## Mo<sub>3</sub>W<sub>3</sub>Pt<sub>2</sub> intermetallic (C2, no. 5)
hybrid DFT (HSE06) results
computed band gap: 0.0 eV

## ruthenium germanide (Ru<sub>2</sub>Ge<sub>3</sub>) (P-4c2, no. 116), +1.5% biaxial strain in the (001) plane
PET-OMat-S (machine-learned potential) results
lowest optical phonon at the zone centre (negative if imaginary): -34.65 cm⁻¹

## strontium zinc antimonide (SrZnSb) (C2/m, no. 12)
DFT-LDA results
remark: without LO-TO splitting
top optical phonon: 207 cm-1

## RuAl<sub>7</sub> intermetallic (P4/mmm, no. 123)
BEEF-vdW results
density of states within about 0.2 eV of the Fermi level: 0.412 states/eV per atom

## Cu<sub>2</sub>Au<sub>3</sub>Sn intermetallic (C2/m, no. 12)
DFT (PBEsol) results
density: 14.34 g/cm³
mean distance to the nearest neighbour: 2.698 Å
mean distance from Cu to its 12 nearest neighbours: 2.818 Å
mean distance from Au to its 12 nearest neighbours: 2.843 Å

## Ba2GaO3Cl (P4/nmm)
hybrid DFT (HSE06) results
computed smallest direct gap: 3.741 eV

## K2Li2ZrTe4 (C222)
DFT (PBEsol) results
static permittivity: 11

## TiCoPtCu intermetallic (F-43m, no. 216)
DFT (r2SCAN) results
energy of formation: -0.4 eV/atom

## BaMgIn<sub>3</sub> intermetallic (I-4m2, no. 119)
HISS results
density of states within about 0.2 eV of the Fermi level: 0.261 states/eV per atom

## Hf3CN2 (Immm)
DFT (PBEsol) results
remark: without LO-TO splitting
top optical phonon: 617 cm-1

## TiPtZn intermetallic (P4/nmm, no. 129)
hybrid DFT (HSE06) results
density of states within about 0.2 eV of the Fermi level: 0.353 states/eV per atom

## MgZnO2 (P-4m2), -4.5% biaxial strain in the (001) plane, other dimensions held
DFT (r2SCAN) results
mean distance to the nearest neighbour: 1.909 Å
shortest distance from Zn to its first shell of neighbours: 1.922 Å
longest distance from Zn to its first shell of neighbours: 1.926 Å

## SiAs (I4mm, no. 107)
DFT-LDA results
density of states within about 0.2 eV of the Fermi level: 0.200 states/eV per atom
mean Fermi velocity: 15.30 10⁵ m/s
Drude plasma energy (mean over directions): 8.137 eV
Drude plasma energy (in the basal plane): 9.667 eV
Drude plasma energy (along c): 3.427 eV
resistivity times mean free path, ρλ (mean over directions): 11.04 10⁻¹⁶ Ω m²

## Zn<sub>5</sub>S<sub>4</sub>Se (R3m, no. 160)
MACE-MPA-0 (machine-learned potential) results
bulk modulus: 67 GPa

## scandium zirconium nitride (ScZrN) (P-6m2, no. 187)
HSE12s results
lowest optical phonon at the zone centre (negative if imaginary): 49.33 cm⁻¹

## NiAg<sub>4</sub>Sn intermetallic (C2/m, no. 12)
DFT (PBEsol) results
elastic Debye temperature: 198.4 K